Computed values

With DFT-LDA, we obtain for CdSn2Br6 (space group C2/m) (remark: doubtful: it includes the strain energy of another functional's geometry) an enthalpy of formation of -1.0 eV/atom.
With MACE-MPA-0 (machine-learned potential), we obtain for ordered AgAlS1.5Te0.5 (space group C2) an enthalpy of formation of -0.6 eV/atom.